Calculated properties

formula  case  functional  VBM depth below vacuum [eV]
ScI3  Ti substituting for Sc in a sheet, 1 in 8  N12-SX  6.41